At the GGA-PBEsol level, Sr2AgCd (Amm2) (remark: without LO-TO splitting) shows a highest optical phonon frequency at Γ of 125 1/cm.
According to PET-OMat-S+D3(BJ) (machine-learned potential), Sc2In2AlN5 (R-3m) (remark: without LO-TO splitting) has a highest optical phonon frequency at Γ of 655 1/cm.
At the GGA-PBEsol level, SrB2ZrS3O3 (P1) (remark: without LO-TO splitting) shows a highest optical phonon frequency at Γ of 1222 1/cm.
According to HSE06+D3, HBr phase III (at 1 GPa) (remark: without LO-TO splitting) has a highest optical phonon frequency at Γ of 2391 1/cm.